When W_Hf near the interface of monolayer WSe2 capped with amorphous HfO2 (5-coordinated site (all O) in amorphous HfO2, 1.8 Å away from interface 1) is calculated with r2SCAN+rVV10 (remark: one site in one model; shallow levels aren't counted; includes a wider rearrangement of the stack), the energetically favoured charge state with the Fermi level at the valence-band maximum of single-layer WSe2 is 2 e and the lowest-energy charge state when the Fermi level is at the conduction band edge of the WSe2 monolayer is -1 e.

When an N vacancy near the interface of h-BN on monolayer WSe2 (1.9 Å into the h-BN from interface 1) is calculated with HSE06+D3(BJ) (remark: one site in one model; shallow levels aren't counted; includes a wider rearrangement of the stack), the energetically favoured charge state with the Fermi level at the valence-band maximum of single-layer WSe2 is 1 e and the lowest-energy charge state when the Fermi level is at the conduction band edge of the WSe2 monolayer is 0.00 e.